With DFT-r2SCAN, we obtain for a Ge-on-P substitution (next to 1 P) in Ba₅P₄ [#64] (on 1 of 16 sublattice sites) a lattice parameter along the a axis of 16.74 angstrom, a b-axis lattice constant of 8.399 angstrom, a unit-cell parameter c of 8.488 angstrom, an average distance from the dopant site to its nearest neighbor of 2.378 angstrom and an atomic volume change ΔΩ/Ω_0 of 0.806 %.
Calculations on TaMo₂RuGe₈ [#6] with DFT-r2SCAN yield a lattice parameter along the a axis of 6.331 angstrom, a b-axis lattice constant of 3.512 angstrom and a unit-cell parameter c of 8.545 angstrom.
Calculations on a Sn-on-Al substitution in In₂GaAlAs₄ [#160] (on 1 of 4 sublattice sites) with DFT-r2SCAN yield a lattice parameter along the a axis of 4.202 angstrom, a unit-cell parameter c of 41.11 angstrom, a mean dopant–neighbour distance over the 4 closest atoms of 2.677 angstrom and an atomic volume change ΔΩ/Ω_0 of 2.309 %.
Calculations on a P-on-Si substitution (site 8 of 8) in Si₄CGe₃ [#25] (12.5% P doping) with DFT-r2SCAN yield a lattice parameter along the a axis of 3.713 angstrom, a b-axis lattice constant of 3.782 angstrom, a unit-cell parameter c of 20.89 angstrom, a mean dopant–neighbour distance over the 2 closest atoms of 2.062 angstrom and an atomic volume change ΔΩ/Ω_0 of -0.085 %.
Calculations on a Se-on-Bi substitution (site 3 of 4) in MgBi₄O₈ [#1] (on 1 of 8 sublattice sites) with DFT-r2SCAN yield a lattice parameter along the a axis of 5.910 angstrom, a b-axis lattice constant of 5.974 angstrom, a unit-cell parameter c of 6.863 angstrom, a mean dopant–neighbour distance over the 6 closest atoms of 2.391 angstrom and an atomic volume change ΔΩ/Ω_0 of 2.274 %.
Calculations on NbPd₃ [#194] with DFT-r2SCAN yield a lattice parameter along the a axis of 5.509 angstrom, a unit-cell parameter c of 4.656 angstrom, a theoretical density of 11.19 g/cm^3, a mean distance to the closest neighbouring atom of 2.738 angstrom and an average distance d_avg from Nb to the 12 nearest atoms of 2.783 angstrom.
Calculations on Ba₃CaSe₄ [#65] with DFT-HSE06 yield a lattice parameter along the a axis of 9.157 angstrom, a b-axis lattice constant of 12.94 angstrom, a unit-cell parameter c of 4.578 angstrom, a theoretical density of 4.702 g/cm^3, a mean distance to the closest neighbouring atom of 3.183 angstrom and an average distance d_avg from Se to the 6 nearest atoms of 3.238 angstrom.
With DFT-r2SCAN, we obtain for a Hf-on-Zr substitution in Zr₂AgS₄ [#141] (on 1 of 8 sublattice sites) a lattice parameter along the a axis of 7.564 angstrom, a unit-cell parameter c of 10.74 angstrom, a mean dopant–neighbour distance over the 6 closest atoms of 2.559 angstrom and an atomic volume change ΔΩ/Ω_0 of -0.256 %.